First-principles data

ScCuLi2N2 (space group No. 166) by GGA-PBEsol → formation energy -0.79 eV/atom